{"compound": "wurtzite GaN", "space_group": "#186", "system": "defect pair of an arsenic dopant on a nitrogen site and a lithium dopant on a gallium site (As_N–Li_Ga), charge +1, spin 1/2, about C1 symmetry, nucleus: Ga with 4 N at 1.91 to 2.26 Å and 1 Li at 2.51 Å, 4.02 Å from the atom with the most spin", "method": "DD-PBE0 on HSE06 geometries", "remark": "a lower, rearranged state exists", "⁶⁹Ga quadrupolar coupling constant CQ [MHz]": 54.9, "Voronoi spin population of the atom [electrons]": 0.005}